{"formula": "Rh₄Pd", "sg": "Immm", "xc": "LDA", "average DOS within approximately ±0.4 eV of the Fermi level [states/eV per atom]": 1.511}